First-principles data

a-Zn27.4Ga14.3Ge3.1O55.2 by r²SCAN with HSE06's shift (remark: a learned potential made the glass) -> refractive index at 633 nm 1.936
amorphous As45Si16Se39 by r²SCAN with HSE06's shift (remark: a learned potential made the glass) -> refractive index at 1550 nm 2.778
a-Si–Al–O–N (35.2 at.% Si, 3.9 at.% Al, 29.8 at.% O and 31 at.% N) by DFT (r2SCAN) (remark: a learned potential made the glass) -> static dielectric constant 6.62
amorphous Ge45Sb21Te34 by r²SCAN with HSE06's shift (remark: a learned potential made the glass) -> refractive index at 1550 nm 5.313
a-Al26.9Si6.4Ba4.8Sr2O59.9 by DFT (r2SCAN) (remark: a learned potential made the glass) -> static dielectric constant 8.85
a-SiSbTeSe (atomic ratio Si:Sb:Te:Se = 16:24:25.8:34.2) by r²SCAN+D3 (remark: a learned potential made the glass) -> formation energy -0.167 eV/atom
a-Hf24.3Ti5Zr4O66.7 by DFT (r2SCAN) (remark: a learned potential made the glass) -> static dielectric constant 20.8
a-Ta12.6Al12Ti8.6O66.8 by r²SCAN+rVV10 (remark: a learned potential made the glass) -> density 5.456 g/cm³, Young's modulus 111 GPa, mean coordination of the cations 5.18, mean bond length 1.906 Å, formation energy -3.14 eV/atom
amorphous Sb31Se56S13 by DFT (r2SCAN) (remark: a learned potential made the glass) -> static dielectric constant 26.1
a-GeSiAsTeSe (atomic ratio Ge:Si:As:Te:Se = 18:10:9:51.7:11.3) by hybrid DFT (HSE06) (remark: a learned potential made the glass) -> calculated gap without tail states 1.51 eV
a-Al14.7Hf11.6La7.4Mg5O61.3 by DFT (r2SCAN) (remark: a learned potential made the glass) -> static dielectric constant 15.3
a-Hf21Ti7.2La6.2O65.6 by r²SCAN with HSE06's shift (remark: a learned potential made the glass) -> calculated Tauc gap 4.60 eV, refractive index at 633 nm 2.125
a-La–Hf–Al–O–N (23.4 at.% La, 10.4 at.% Hf, 9.5 at.% Al, 29.5 at.% O and 27.2 at.% N) by r²SCAN with HSE06's shift (remark: a learned potential made the glass) -> calculated Tauc gap 3.18 eV, refractive index at 633 nm 2.345
amorphous Si95Mg5 oxynitride with 45% N by r²SCAN with HSE06's shift (remark: a learned potential made the glass) -> calculated Tauc gap 4.93 eV, refractive index at 633 nm 1.737
a-(ZnO)0.468(SnO2)0.363(In2O3)0.105(Al2O3)0.064 by r²SCAN with HSE06's shift (remark: a learned potential made the glass) -> refractive index at 633 nm 2.021
amorphous Zr62La20Ta9Y9 oxide by r²SCAN with HSE06's shift (remark: a learned potential made the glass) -> calculated Tauc gap 5.14 eV, refractive index at 633 nm 2.123
a-Zn31Ge8.3Sn4.4O56.3 by r²SCAN with HSE06's shift (remark: a learned potential made the glass) -> refractive index at 633 nm 1.965
a-Si27.4Mg5.3Al2.8O64.4 by r²SCAN with HSE06's shift (remark: a learned potential made the glass) -> calculated Tauc gap 6.67 eV, refractive index at 633 nm 1.497
amorphous Hf55Y45 oxide by DFT (r2SCAN) (remark: a learned potential made the glass) -> static dielectric constant 20.1
amorphous Si91Al9 oxynitride with 45% N by r²SCAN with HSE06's shift (remark: a learned potential made the glass) -> calculated Tauc gap 4.94 eV, refractive index at 633 nm 1.730
a-In14.8Sn8.5Zn8.5W5.2O63.1 by r²SCAN+rVV10 (remark: a learned potential made the glass) -> density 6.541 g/cm³, Young's modulus 91.3 GPa, mean coordination of the cations 5.36, mean bond length 2.067 Å, formation energy -1.83 eV/atom
amorphous ZrWAl alloy (atomic ratio Zr:W:Al = 67:28:5) by DFT (r2SCAN) (remark: a learned potential made the glass) -> density 9.097 g/cm³, mean coordination 12.4, mean bond length 3.103 Å, formation energy 0.156 eV/atom
a-Hf24.6Ta4.7Al4O66.8 by r²SCAN with HSE06's shift (remark: a learned potential made the glass) -> calculated Tauc gap 5.12 eV, refractive index at 633 nm 2.056
a-GeAsTe (atomic ratio Ge:As:Te = 22:7:71) by r²SCAN with HSE06's shift (remark: a learned potential made the glass) -> refractive index at 1550 nm 4.297
a-In19.5Ge7.4Sn5W3.5O64.6 by DFT (r2SCAN) (remark: a learned potential made the glass) -> static dielectric constant 14.4
a-AsSe (atomic ratio As:Se = 24:76) by r²SCAN+rVV10 (remark: a learned potential made the glass) -> density 4.328 g/cm³, Young's modulus 12.7 GPa, mean coordination 2.23, mean bond length 2.403 Å, formation energy 0.0174 eV/atom
a-B–Si–La–O–N (21.5 at.% B, 15.1 at.% Si, 3.2 at.% La, 45.7 at.% O and 14.4 at.% N) by r²SCAN with HSE06's shift (remark: a learned potential made the glass) -> refractive index at 633 nm 1.633
amorphous Zn58Si20Sn12In10 oxide by DFT (r2SCAN) (remark: a learned potential made the glass) -> static dielectric constant 11.7
a-GeAsSe (atomic ratio Ge:As:Se = 36:29:35) by r²SCAN with HSE06's shift (remark: a learned potential made the glass) -> refractive index at 1550 nm 3.749
amorphous Co62B26Si12 by DFT (r2SCAN) (remark: a learned potential made the glass) -> density 7.556 g/cm³, mean coordination 11.7, mean bond length 2.360 Å, formation energy -0.0857 eV/atom
a-GeAsSe (atomic ratio Ge:As:Se = 29:29:42) by r²SCAN with HSE06's shift (remark: a learned potential made the glass; this method failed a lab check: Tauc gap, between like materials) -> calculated Tauc gap 1.09 eV
amorphous Al45Si28Sr27 oxide by DFT (r2SCAN) (remark: a learned potential made the glass) -> static dielectric constant 8.76